First-principles data

Task: estimate the mBJ result for a neutral Ge vacancy (site 1 of 2) in Ge3N4 (P31c) (28-atom cell).
Answer: total spin moment m$_s$ of the cell 4 μB and maximum local spin moment 0.889 μB

Q: What does HSEsol give for a neutral missing arsenic atom ($\mathrm{v_{As}}$) (site 2 of 3) in ordered In$_{0.6}$Al$_{0.4}$P$_{0.4}$As$_{0.6}$ (No. 8) (30 atoms per supercell) (remark: doubtful)?
A: The total spin moment m$_s$ of the cell is 1 μB.